With ωB97M-V//r2SCAN+rVV10, we obtain for the reaction O-Mo(NtBu)2(NMe2)* + H2O → O-Mo(NtBu)(NHtBu)(NMe2)(OH)* (addition across a double bond; following O-H* + Mo(NtBu)2(NMe2)2 → O-Mo(NtBu)2(NMe2)* + HNMe2; the grafted Mo is bonded to one O of the surface) on hydroxylated α-cristobalite SiO₂(101) with 4.9 single silanols per nm² (1.63 nm² cell) (remark: not checked against measurements) a reactant adsorption energy (negative if bound) of -0.67 eV, an E(product) − E(separated reactants) of -0.48 eV and an energy of the product at the best site found, relative to the separated reactants of -0.64 eV.